Calculated properties

Task: estimate the rev-vdW-DF2 result for Sn5O6 (space group P21/c).
Answer: cell volume per atom 17.9 Å3/atom

Task: estimate the DFT-PBE result for Ir2Pt2GeSi3 (space group Pm).
Answer: cell volume per atom 15.3 Å3/atom